DFT results

We ran r²SCAN+rVV10 on Rh(100) + 0.9 Br/nm² (adsorbed on the bare surface) (1.15 nm^2 surface supercell) (remark: its electronic state is in doubt; this method missed its lab check on level shifts) and found that its work function is 5.08 eV and its change in work function from the unmodified surface is -0.13 eV.

We ran RPBE on rescaled r²SCAN geometries on a freestanding 1.17-nm-thick (112)-oriented thin film of Al3Hf [I4/mmm, No. 139] (D0₂₂ (tI8) structure, thickness 5 atomic layers) (remark: this method missed its lab check on elements' work functions) and found that its work function is 3.91 eV.

We ran r2SCAN on a freestanding 3.21-nm-thick (001)-oriented thin film of Al3Ti (titanium trialuminide) [I4/mmm, No. 139] (D0₂₂ structure, 15 atomic layers, Al-terminated on both faces) (remark: this method missed its lab check on elements' work functions) and found that its work function is 4.20 eV.

When MoO2/Mo(111) (cell cross-section 1.2 nm^2) is calculated with rev-vdW-DF2, the work function (5.0 per nm²) is 4.99 eV, the mean Bader charge per adsorbate (5.0 per nm²) is -1.05 e, the work function (5.8 per nm²) is 5.51 eV, the mean Bader charge per adsorbate (5.8 per nm²) is -0.79 e, the work function (6.7 per nm²) is 5.56 eV and the mean Bader charge per adsorbate (6.7 per nm²) is -0.69 e.

When Au(100) + 11.9 Cl/nm² (adsorbed on the bare surface) (1.34 nm^2 surface supercell) is calculated with r²SCAN+rVV10 (remark: a rebuilt layer, which a real surface needn't reach; this method missed its lab check on level shifts), the work function is 6.85 eV and the change in work function from the unmodified surface is 1.73 eV.

We ran RPBE//r²SCAN+rVV10 on Ir(100) + 13.6 F/nm² (adsorbed on the bare surface) (1.18 nm^2 surface supercell) (remark: r2SCAN+rVV10 missed its lab check on level shifts) and found that its work function is 7.69 eV and its change in work function from the unmodified surface is 2.29 eV.

When a free-standing [0001] nanowire (d = 1.59 nm) of WC (tungsten carbide) [P-6m2, No. 187] (W27C27 per period, 54 atoms in total) is calculated with RPBE on rescaled r²SCAN geometries (remark: this method missed its lab check on elements' work functions), the work function is 4.94 eV.

We ran RPBE on rescaled r²SCAN geometries on a free-standing [0001] nanowire (d = 0.48 nm) of NbSi2 (niobium disilicide) [P6222, No. 180] (Nb3Si5 per period, 8 atoms in total) (remark: this method missed its lab check on elements' work functions; partly reconstructed from the ideal cut) and found that its work function is 4.17 eV.

When a freestanding 1.61-nm-thick (10-10)-oriented thin film of TaSi2 (tantalum disilicide) [P6222, No. 180] (23 atomic layers, symmetric Si termination, as-cut d_12 = 0.66 Å to the subsurface Si layer) is calculated with PBEsol on rescaled r²SCAN geometries (remark: this method missed its lab check on elements' work functions), the work function is 4.43 eV.